Calculated properties

[r2SCAN meta-GGA] Pd1 Rh1 Sb1 (P4/nmm, No. 129): permittivity at 633 nm (ε1) = -3.7, permittivity at 633 nm (ε2) = 26
[r2SCAN+SOC] C10H14S2 (C2/c): r2SCAN gap with the coupling = 3.26 eV
[r2SCAN meta-GGA] Nb2 Pd6 Ru1 (C2/m, No. 12): colour CIELAB (L*) = 82, colour CIELAB (a*) = 0.00, colour CIELAB (b*) = 1, colour CIELAB (C*) = 1
[r2SCAN meta-GGA] Zr4PtZn (I422): reflectance (450 nm) = 53 %, reflectance (550 nm) = 57 %, reflectance (633 nm) = 62 %, reflectance (650 nm) = 63 %
[r2SCAN meta-GGA] TiRh6Al (P4/mmm): unscreened plasma energy of free electrons = 4.64 eV, least unscreened plasma energy over polarisations = 4.57 eV, lowest plasmon = 21.57 eV, plasmonic quality −ε1/ε2 at 633 nm = 0.25, sunlight absorbed by an opaque piece = 31 %, daylight through a 10 nm film = 12 %
[r2SCAN meta-GGA] C2 La1 Ru2 (Fddd, No. 70): states at the Fermi level = 0.51 per eV per atom
[r2SCAN meta-GGA] Ti3 Zn5 (I4/mmm, No. 139): resistivity times mean free path along worst axis = 32.0 ×10⁻¹⁶ Ω m², spin polarisation of current = -3 %
[r2SCAN meta-GGA] Pd1 Pt1 Sr2 (P21/m, No. 11): reflectance (450 nm) = 43 %, reflectance (550 nm) = 40 %, reflectance (633 nm) = 45 %, reflectance (650 nm) = 45 %